First-principles data

[r²SCAN] Y4CoAl12 (Im-3m), no spin: bulk modulus = 89 GPa
[r²SCAN] rhombohedral CdInPS (R3m, rhombohedral): bulk modulus = 64 GPa
[r2SCAN+rVV10] BiMgO3 (R3): bulk modulus = 127 GPa
[r²SCAN] ZrNi2 (Fd-3m): bulk modulus = 181 GPa